Calculated properties

Calculations on trigonal AlScTeO6 (P312, no. 149) (temperature: 300) with HSE06 hybrid DFT yield a κph at 300 K along the most thermally conductive direction, from the BTE at the HSE06 level of 15.64 W/m-K, a mean phonon thermal conductivity κph at 300 K for isotopically pure material (Boltzmann transport, HSE06) of 14.35 W/m-K, a fraction of the scattering of heat-carrying phonons arising from four-phonon (4ph) processes in an HSE06 Boltzmann transport calculation at 300 K of 2.2 %, a Λ at κ_cum/κL = 0.5 (HSE06 phonon BTE, 300 K) of 47.4 nm, a phonon thermal conductivity along a at 300 K from the BTE with HSE06 force constants of 15.64 W/m-K and a BTE-calculated LTC along the b axis at 300 K using HSE06 of 15.64 W/m-K.